Computed values

We ran r2SCAN+rVV10 on AlN(10-10), with one F on each top Al and one H on each top N, after replacing 2.2 N per nm² by 3 F each (A = 0.93 nm² per surface cell) (remark: a rebuilt layer, which a real surface needn't reach; from a provisional projection) and found that its pre-modification ⟨ICOHP(Al–N)⟩ over unbroken backbonds of outward-displaced surface Al coordinated by 1 added F is -5.49 eV and its ICOHP_avg of retained Al–N back bonds following the modification step (lifted surface Al coordinated by 1 introduced F) is -4.99 eV.